Compound & Space group & Case & Theory & Remark & Result \\
\hline
ordered Al$_{0.5}$Ga$_{0.5}$ & Amm2, No. 38 & SL with (m, n) = (3, 3) & SOGGA & doubtful: it relaxed to a cell whose proportions differ from the given one's by over 8% & density of electronic states g(E) within roughly 0.4 eV on either side of the Fermi level 0.376 states/eV per atom \\
RuO$_2$ & P4$_2$/mnm, No. 136 & - & DFT-LDA & - & density of electronic states g(E) within roughly 0.4 eV on either side of the Fermi level 0.656 states/eV per atom \\
Ta$_2$W & P4/mmm, No. 123 & - & HSE06 hybrid DFT & - & density of electronic states g(E) within roughly 0.4 eV on either side of the Fermi level 0.761 states/eV per atom \\
ordered Ba$_{0.5}$Ca$_{0.5}$HgGe & P-3m1, No. 164 & SL with (m, n) = (1, 1) & DFT-LDA & - & density of electronic states g(E) within roughly 0.4 eV on either side of the Fermi level 0.268 states/eV per atom \\
HfZrNi2Si4 & P4mm & - & DFT (PBEsol) & - & density of electronic states g(E) within roughly 0.4 eV on either side of the Fermi level 0.608 states/eV per atom \\
Y$_4$GePTe$_2$ & Cmmm, No. 65 & - & rVV10 & - & density of electronic states g(E) within roughly 0.4 eV on either side of the Fermi level 0.288 states/eV per atom \\
IrSi$_2$ & C2/m, No. 12 & - & vdW-DF-C09 & - & density of electronic states g(E) within roughly 0.4 eV on either side of the Fermi level 0.286 states/eV per atom \\
LiCu$_2$Pd$_2$In & P-4m2, No. 115 & SL with (m, n) = (2, 2) & vdW-DF & - & density of electronic states g(E) within roughly 0.4 eV on either side of the Fermi level 0.346 states/eV per atom \\
Ce2Se2BrCl & P-4m2 & 1 + 1 superlattice & PBEsol+U & - & density of electronic states g(E) within roughly 0.4 eV on either side of the Fermi level 0.927 states/eV per atom; spin polarization near the Fermi level 98.40 %; maximum local spin moment 0.972 μ_B \\
AuSn$_4$Sb & R-3m, No. 166 & - & v2-sregTM & - & density of electronic states g(E) within roughly 0.4 eV on either side of the Fermi level 0.453 states/eV per atom \\
Zr$_2$SnPt & Amm2, No. 38 & SL with (m, n) = (1, 1) & SG4 & - & density of electronic states g(E) within roughly 0.4 eV on either side of the Fermi level 0.930 states/eV per atom \\
Ca4AgAuO6 & C2/m & 2 + 2 superlattice & r2SCAN meta-GGA & - & density of electronic states g(E) within roughly 0.4 eV on either side of the Fermi level 0.128 states/eV per atom \\
TaNbCrMoC$_2$ & P3m1, No. 156 & SL with (m, n) = (1, 1) & r2SCAN meta-GGA & - & density of electronic states g(E) within roughly 0.4 eV on either side of the Fermi level 0.447 states/eV per atom \\
NiZn$_3$ & I4/mmm, No. 139 & - & AM05 & - & density of electronic states g(E) within roughly 0.4 eV on either side of the Fermi level 0.302 states/eV per atom \\
Cs$_2$NiRhS$_4$ & P2/m, No. 10 & SL with (m, n) = (1, 1) & WC & - & density of electronic states g(E) within roughly 0.4 eV on either side of the Fermi level 0.361 states/eV per atom; spin polarization near the Fermi level 38.77 %; maximum local spin moment 0.615 μ_B \\
Hf$_6$GeBi$_2$ & P-6, No. 174 & - & GAM & doubtful: it relaxed to a cell whose proportions differ from the given one's by over 8% & density of electronic states g(E) within roughly 0.4 eV on either side of the Fermi level 0.698 states/eV per atom \\